Calculated properties

PET-MAD-S 1.6 (machine-learned potential) run on C, nanosheet, uniaxial strain of +1% in the sheet plane, transverse to the shortest primitive vector finished: softest optical mode frequency at q = 0 (negative if unstable) = 811.7 cm⁻¹